La1 Rb2 Se4 U1 (P2/m, monoclinic) by r²SCAN+rVV10 → formation energy per atom -1.85 eV atom⁻¹
Ge7 Pt9 Sc5 (P-6, hexagonal) by DFT-r2SCAN → plasma frequency ω_p 1.24 eV, RMS Fermi velocity 2.35 ×10⁵ m/s, bulk resistivity × electron mean free path 79.0 ×10⁻¹⁶ Ω m², lowest plasma frequency ω_p 1.03 eV, ω_p,max 1.59 eV, ρλ product along the best axis 49.9 ×10⁻¹⁶ Ω m²
Ru2 Tl1 Y3 (P4/mmm, tetragonal) by DFT-r2SCAN → shortest Y–Ru bond length 2.91 Å, shortest Y–Tl bond length 3.32 Å
Ag1 Au12 Pd3 (P4/mmm, tetragonal) by DFT-r2SCAN → density of states at the Fermi level with spin-orbit coupling 0.36 per eV per atom
Bi1 Cl1 Mo1 O4 (C2/m, monoclinic) by r²SCAN shifted to the HSE06 gap + spin-orbit coupling → optical absorption edge at 1 μm⁻¹ (direct transitions only) 4.04 eV, calculated absorption onset relative to the band gap 0.16 eV, optical absorption edge at 10 μm⁻¹ (direct transitions only) 4.24 eV, direct absorption coefficient at 589 nm 0.00 per μm, ideal PCE at 0.5 μm absorber thickness (direct transitions only) 0.0 %
CuMnRhO6 (C2/c) by r²SCAN+U → maximum sphere-projected spin moment 2.53 μ_B, altermagnetic stabilisation energy, min E_other − min E_AM -38 meV per magnetic atom
Ag2 Ba1 Sr1 (Amm2, orthorhombic) by DFT-r2SCAN → ρλ along the worst axis 28.1 ×10⁻¹⁶ Ω m²
F6 Mo1 Sn1 (P-1, triclinic) by r²SCAN+U → tin 5s occupation number per atom 1.9, tin 5s band centre (filled states only, valence band top at zero) -3.36 eV, tin 5p occupation number per atom 0.6, tin 5p band centre (filled states only, valence band top at zero) -5.30 eV, molybdenum 4d occupation number per atom 3.4, molybdenum 4d band centre (filled states only, valence band top at zero) -3.95 eV